DFT results

Q: What does r2SCAN+rVV10 give for strontium calcium antimonide (SrCaSb) (space group I4/mmm)?
A: The mean electron effective mass is 0.59 electron masses.

Q: What does DFT-r2SCAN give for intermetallic Sc2Co3Pd (space group P6_3/mmc)?
A: The field gradient Vzz (Sc) is -0.16 ×10²¹ V/m², the field gradient's asymmetry (Sc) is 0.00, the quadrupole coupling size (Sc) is 0.857 MHz, the highest NQR line (Sc) is 0.184 MHz, the field gradient Vzz (Co) is 0.97 ×10²¹ V/m² and the field gradient's asymmetry (Co) is 0.14.

Task: estimate the DFT-HSE06 result for Si2Te (space group Cmcm).
Answer: computed band gap 0.00 eV

Task: estimate the DFT-r2SCAN result for Nb5W (space group Cmmm).
Answer: elastic constant (C11) 226 GPa, elastic constant (C12) 196 GPa, elastic constant (C13) 158 GPa, elastic constant (C22) 234 GPa, elastic constant (C23) 150 GPa and elastic constant (C33) 276 GPa